Calculated properties

Q: What does HSE06 hybrid DFT give for model 2 of the a-SiO$_{2}$/a-InGaZnO$_{4}$ interface with a nearby O vacancy and added S (distance from interface 2 into the amorphous InGaZnO$_{4}$: 1.3 Å) (remark: one site in one model; a lower structure may be missing; the passivant doesn't stay bonded at the defect; an unsure charge correction; its depth differs with its charge; not checked against measurements)?
A: The binding energy (positive if bound) relative to a free S atom (Fermi level at the VBM of amorphous InGaZnO4) is 9.97 eV and the binding energy (positive if bound) relative to a free S atom (Fermi level at mid-gap of amorphous InGaZnO4) is 4.73 eV.

Q: What does ωB97M-V//ωB97X-D3(BJ) give for the gas-phase reaction of SnCl$_{2}$ with HN(CH$_{3}$)$_{2}$ giving Sn(N(CH$_{3}$)$_{2}$)Cl and HCl?
A: The reaction enthalpy at 298 K is 72.6 kJ/mol, the Gibbs energy of reaction at 100 °C and 1 bar is 82.0 kJ/mol, the Gibbs energy of reaction at 200 °C and 1 bar is 84.4 kJ/mol, the Gibbs energy of reaction at 300 °C and 1 bar is 86.7 kJ/mol and the Gibbs energy of reaction at 400 °C and 1 bar is 88.8 kJ/mol.

Q: What does ωB97M-V/SMD//B3LYP-D4 give for H$_{2}$O$_{2}$/HF oxidation of the Ge-Ge bond in Ge(GeH$_{3}$)$_{3}$-GeH$_{3}$, a cluster model of germanium, in water (+3 explicit H2O, [preassociated etchant] = 1 M, one-step oxidation) (remark: this method missed its lab check)?
A: The electronic energy of the reactant complex relative to the separated reactants is -26.2 kJ/mol and the electronic energy of the product complex relative to the separated reactants is -378.4 kJ/mol.

Q: What does DFT (PBEsol) give for the band of the C-C stretch of CH bonded to two C and Ru (mixed with the bend of CH bonded to two C and Ru; the lower in wavenumber of 2 such; 5 modes per cell) at the reacting site after the step Ru(EtCp)2 → C14H17Ru* + H* (Ru(EtCp)2 dissociates at a C-H bond of an ethyl's CH3) on clean Ir(111) (cell area 1.0 nm²) (remark: not checked against measurements; the product may have lower forms)?
A: The infrared intensity (per cell, field normal to the surface) is 0.1 km/mol.

Q: What does r2SCAN meta-GGA give for an O atom (bonded to 3 Ga; 3.66 Å from the defect) at an O vacancy (charge 0; the missing O was bonded to 3 Ga; nearest metals Ga at 1.4 Å, Ga at 1.6 Å, Ga at 2.8 Å, Ga at 3.2 Å and Ga at 3.4 Å) in a-In-Ga-O (cation ratio In:Ga = 1:5) (remark: such values missed their lab check; a learned potential made the glass)?
A: The quadrupole coupling C_Q of ¹⁷O is 5.90 MHz and the field-gradient asymmetry η is 0.29.

Q: What does HSE06 hybrid DFT give for polar orthorhombic (Pca21) Hf0.5Zr0.5O2 with C on 3.12% of the anion sites and compensating vacancies on 3.12% of the O sites (stress-free, one quasi-random Hf16Zr16C2O60 cell) (remark: not checked against measurements)?
A: The computed band gap (counting any defect levels) is 3.4 eV.

Q: What does LAK on r²SCAN geometries give for GaN in the P63mc structure containing 6.1×10²⁰ hafnium impurities per cubic centimeter on 1.39% of the gallium lattice positions (regularly spaced neutral dopants, constrained to the pristine r2SCAN cell, no SO coupling) (remark: the same calculation in HSE06 missed its lab check)?
A: The computed change in the band gap (undoped host with as many electrons in jellium) is -0.010 eV, the rise of the absorption edge (undoped host with as many electrons in jellium) is 1.041 eV, the optical effective mass (undoped host with as many electrons in jellium) is 0.373 m_e and the unscreened plasma energy (undoped host with as many electrons in jellium) is 1.50 eV.

Q: What does r²SCAN+rVV10//rev-vdW-DF2 give for acac loss from adsorbed Ru(acac)2(CO)$_{2}$, giving Ru(acac)(CO)$_{2}$* and acac*, over Ru(10-15) at a precoverage of 10.6 B atoms per nm² (1.69 nm² cell, acac: acetylacetonate) (remark: the same calculation in rev-vdW-DF2 missed its lab check on clean surfaces' barriers; the barrier may be too high, as the path starts above the reactants' lowest state; the surface itself rearranges; the search may have missed a lower arrangement of the layer; DFT didn't follow the whole path)?
A: The energy of the transition state relative to the gas-phase reactant is -2.76 eV.

Q: What does DLPNO-CCSD(T)/CBS//B3LYP-D4 plus ωB97M-V/SMD solvation give for aqueous HF attack on the Si-H bond of Si(SiH$_{3}$)$_{2}$(OH)-H, a cluster model of silicon, in the presence of H$_{3}$O⁺ (explicit solvation by 3 extra waters, 1 molar etchant in preassociated form, associative channel) (remark: this method missed its lab check; the change with temperature is unreliable)?
A: The log10 of the Eyring rate per bond in s⁻¹ (80 °C, 1 mol/L of preassociated etchant) is 0.5.

Task: estimate the r2SCAN meta-GGA result for the C$_\text{Al}$-Ca$_\text{Al}$ associate in α-Al$_{2}$O$_{3}$ (space group R-3c, no. 167) (ground-state structure at each charge state q) (remark: the supercell may bias an open shell's anisotropy; not checked against measurements).
Answer: slope of the formation energy with tensile biaxial strain in the (001) plane (charge -1, Fermi level at the valence band top) -553 meV/%, slope of the formation energy with tensile strain under uniaxial stress along [100] (charge -1, Fermi level at the valence band top, minimum over orientations) -277 meV/% and slope of the formation energy with tensile strain under uniaxial stress along [100] (charge -1, Fermi level at the valence band top, maximum over orientations) -154 meV/%

Task: estimate the r²SCAN on HSE06 geometries result for the N$_\text{O}$-N$_\text{O}$ associate in ZrHfO$_{4}$ (space group Pc, no. 7) (polar orthorhombic phase, Hf and Zr in alternate (001) planes, charge +3, spin 1/2, on the O site with 2 Hf and 1 Zr at a mean 2.11 Å and the O site with 2 Hf and 2 Zr at a mean 2.19 Å, about C1 symmetry, nucleus: O with 2 Zr at 1.97 to 2.15 Å and 1 Hf at 2.09 Å, 3.07 Å from the atom with the most spin) (remark: the sign means little, as η is near 1).
Answer: quadrupole coupling eQVzz/h of ¹⁷O 0.96 MHz

Q: What does r²SCAN ΔSCF on r²SCAN+rVV10 geometries give for a C atom (in C2H5S; bonded to 2 H, C and S) of reacted EtSH (split into C2H5S (on Si) and H (on Si)) on bare Si(111) reconstructed 2×2 with adatoms and rest atoms (surface coverage 0.65 nm⁻²) (remark: its lab check passed, but had no case like this; the real surface's full reconstruction is left out; other products may be lower)?
A: The core-level C 1s binding energy (from the vacuum level of the adsorbate-free surface, calibrated to one measured line) is 289.90 eV.